{"compound": "La₂CoRhO₆", "space_group": "C2/m, #12", "method": "r2SCAN+U", "spontaneous magnetization [T]": 0.38, "spin polarization at the Fermi level [%]": -98}
{"compound": "NaCrU₂O₈", "space_group": "Cmmm, #65", "method": "r2SCAN+U", "spontaneous magnetization [T]": 0.23}
{"compound": "ZnAlF₆", "space_group": "R3̄, #148", "method": "r2SCAN", "spontaneous magnetization [T]": 0.13, "spin polarization at the Fermi level [%]": -100}
{"compound": "Mg₃₀ZnVO₃₂", "space_group": "P4/mmm, #123", "method": "r2SCAN+U", "spontaneous magnetization [T]": 0.058}
{"compound": "Rb₂NaCeCl₆", "space_group": "Fm3̄m, #225", "method": "r2SCAN+U", "spontaneous magnetization [T]": 0.036}
{"compound": "BiMnRuO₆", "space_group": "P4₂nm, #102", "method": "r2SCAN+U", "spontaneous magnetization [T]": 0.21, "spin polarization at the Fermi level [%]": 38}
{"compound": "Ba₂MnScO₆", "space_group": "Fm3̄m, #225", "method": "r2SCAN+U", "spontaneous magnetization [T]": 0.36, "spin polarization at the Fermi level [%]": -100}
{"compound": "La₂NiGaO₆", "space_group": "C2/m, #12", "method": "r2SCAN+U", "spontaneous magnetization [T]": 0.10}
{"compound": "Am₂BrF₄", "space_group": "R3̄m, #166", "method": "r2SCAN", "spontaneous magnetization [T]": 1.25, "spin polarization at the Fermi level [%]": 100}
{"compound": "alpha-Sr₂Cu(BO₃)₂", "method": "r2SCAN", "spontaneous magnetization [T]": 0.086}
{"compound": "KMnPO₃F₃", "space_group": "P2₁/c, #14", "method": "r2SCAN+U", "spontaneous magnetization [T]": 0.39}
{"compound": "Ti₆IrPd", "space_group": "Pm3̄, #200", "method": "r2SCAN", "spontaneous magnetization [T]": 0.078, "spin polarization at the Fermi level [%]": 3}
{"compound": "MgCo₆AsP₃", "space_group": "Amm2, #38", "method": "r2SCAN", "spontaneous magnetization [T]": 0.21, "spin polarization at the Fermi level [%]": 24}
{"compound": "AcScPuO₆", "space_group": "P3̄1c, #163", "method": "r2SCAN+U", "spontaneous magnetization [T]": 0.17}
{"compound": "Ag2Ru2O7", "space_group": "Fd-3m", "method": "r2SCAN", "spontaneous magnetization [T]": 0.15, "spin polarization at the Fermi level [%]": 12}
{"compound": "TlBa₂F₈", "space_group": "Imm2, #44", "method": "r2SCAN", "spontaneous magnetization [T]": 0.070, "spin polarization at the Fermi level [%]": -100}
{"compound": "WPd3Pt12", "space_group": "P4/mmm", "method": "r2SCAN", "spontaneous magnetization [T]": 0.066, "spin polarization at the Fermi level [%]": -15}
{"compound": "C₁₇H₁₁CoN₃O₄", "space_group": "Pc, #7", "method": "r2SCAN+rVV10", "spontaneous magnetization [T]": 0.098}
{"compound": "BaCaVO(PO₄)₂", "space_group": "P2₁/c, #14", "method": "r2SCAN+U", "spontaneous magnetization [T]": 0.064}
{"compound": "NiUSe3", "space_group": "Pnma", "method": "r2SCAN", "spontaneous magnetization [T]": 0.22, "spin polarization at the Fermi level [%]": 69}
{"compound": "Ni₁₄IrCu", "space_group": "Amm2, #38", "method": "r2SCAN", "spontaneous magnetization [T]": 0.71, "spin polarization at the Fermi level [%]": -72}
{"compound": "Pb₂AuNpO₈", "space_group": "C2/m, #12", "method": "r2SCAN", "spontaneous magnetization [T]": 0.073, "spin polarization at the Fermi level [%]": 8}
{"compound": "CaEu(CN₂)Cl₂", "space_group": "Cm, #8", "method": "r2SCAN", "spontaneous magnetization [T]": 0.60}
{"compound": "Ca₄PuZr₃N₈", "space_group": "R3̄m, #166", "method": "r2SCAN", "spontaneous magnetization [T]": 0.21}